DFT results

- Mg2Y3Al (P-3m1): r2SCAN+D3(BJ)-ATM density of states within about 0.4 eV of the Fermi energy 0.792 states/eV per atom
- Cd5HgS3Se3 (Cm), neutral interstitial S, relative to the pure elements, supercell of 36 atoms: MACE-MPA-0+D3(BJ) (machine-learned potential) E_form 1.06 eV